Relaxed structures from a DFT study of an O vacancy holding one H in amorphous In-Mg oxide (In:Mg = 5:1)

They can include metastable forms and reference structures, such as a clean host or a free molecule. Learned potentials proposed many of the starting structures, and made any amorphous part.

A periodic cell (HIn50Mg10O84, charge +1), relaxed in HSE06:
145
Lattice="12.3661 0 0 0 12.3661 0 0 0 12.3661" pbc="T T T"
In 3.981 0.494 0.004
In 11.645 4.152 0.09
In 6.697 11.219 0.144
O 11.812 6.283 0.198
O 4.313 2.706 0.445
In 5.264 5.601 0.467
O 2.08 1.079 0.895
O 9.746 3.581 0.893
O 11.267 12.05 0.871
In 10.861 7.984 0.982
O 8.613 11.557 1.107
Mg 9.526 1.075 1.217
In 2.41 3.35 1.165
O 8.822 8.396 1.27
O 6.725 4.223 1.379
O 3.842 8.589 1.407
In 1.712 9.108 1.565
O 1.616 6.876 1.688
In 5.983 2.167 1.842
Mg 6.879 8.045 1.804
O 6.49 9.959 1.76
O 0.377 3.755 1.867
O 3.613 4.952 2.015
O 12.062 9.483 2.063
O 4.688 0.396 2.231
In 4.534 10.444 2.167
O 7.951 1.739 2.415
O 5.696 6.628 2.363
O 2.469 10.853 2.46
In 3.555 7.002 2.694
In 0.241 5.661 2.752
In 8.305 10.318 2.769
In 2.626 0.572 2.939
O 11.168 7.105 2.962
In 11.796 11.422 2.998
O 10.473 1.676 3.098
In 9.42 3.518 3.075
O 2.389 2.657 3.244
O 8.596 5.423 3.333
In 6.563 5.119 3.421
In 0.073 2.531 3.644
O 0.642 0.565 3.697
O 5.445 3.297 3.702
O 2.029 8.337 3.735
O 7.645 8.548 3.839
O 9.87 11.265 3.801
Mg 12.159 8.649 3.971
In 3.415 4.224 4.105
O 11.314 4.32 4.051
In 9.313 7.231 4.076
In 8.774 0.746 4.246
O 4.739 10.039 4.247
O 7.19 11.539 4.34
O 1.536 5.381 4.456
Mg 2.576 10.195 4.488
O 4.034 6.315 4.65
O 0.481 10.365 4.719
O 10.428 8.752 4.922
O 3.127 12.264 4.876
O 8.407 2.818 4.958
In 5.183 12.017 5.037
In 6.517 9.502 5.427
In 2.275 7.273 5.502
O 6.693 5.124 5.58
In 6.114 3.045 5.716
Mg 9.691 10.394 5.702
O 0.872 2.696 5.797
Mg 1.658 0.737 5.941
In 12.36 4.87 5.863
O 4.117 3.945 6.137
O 9.192 6.641 6.154
O 0.19 7.122 6.183
O 6.025 1.089 6.346
O 2.581 9.246 6.33
O 9.304 12.331 6.297
In 8.8 4.533 6.385
In 4.956 6.019 6.535
Mg 10.746 7.913 6.664
O 5.843 7.975 6.775
In 0.687 10.368 6.813
O 10.747 4.033 6.922
O 8.171 9.546 6.876
O 5.386 10.848 6.883
O 12.315 0.279 7.03
O 11.041 9.946 7.294
In 8.046 1.173 7.364
O 3.143 1.284 7.443
In 11.754 2.259 7.351
O 7.501 3.165 7.423
In 2.611 3.306 7.448
H 1.955 11.461 7.392
O 3.078 6.803 7.459
In 7.722 7.412 7.587
O 1.064 4.821 7.691
In 4.106 9.444 7.765
Mg 10.659 11.985 7.849
Mg 4.997 0.251 8.026
In 0.933 7.024 8.189
O 8.379 5.525 8.407
O 10.052 1.488 8.451
O 5.557 5.75 8.512
O 11.109 7.284 8.639
O 0.854 9.122 8.829
O 0.899 2.319 8.851
In 8.091 10.377 8.896
O 7.203 12.297 8.866
O 3.558 11.174 9.047
In 2.095 0.491 9.097
In 6.844 4.225 9.161
O 8.371 8.318 9.345
O 5.838 2.241 9.401
O 3.237 4.141 9.367
In 3.784 6.315 9.527
In 11.193 9.246 9.465
O 10.066 11.032 9.54
In 9.996 5.863 9.653
O 3.95 8.514 9.716
In 1.051 4.166 9.836
O 1.556 6.289 9.964
O 11.23 4.309 10.236
In 2.28 9.918 10.228
In 10.293 2.283 10.333
In 7.334 1.298 10.537
O 8.372 3.232 10.46
O 1.035 11.677 10.52
O 3.278 1.304 10.616
In 4.414 3.05 10.692
O 6.01 4.519 11.14
O 7.802 10.282 11.061
O 8.928 6.158 11.405
O 9.199 0.828 11.461
In 8.157 8.144 11.472
O 10.521 9.091 11.488
O 11.872 2.172 11.63
O 3.762 6.475 11.669
Mg 4.465 8.434 11.845
In 9.818 11.117 11.766
O 1.473 4.336 11.888
O 1.747 8.782 11.863
In 1.579 6.573 12.009
In 0.468 0.459 12.146
O 6.207 0.867 12.223
In 8.117 4.414 12.21
O 6.288 7.628 12.244
O 4.564 10.835 12.297
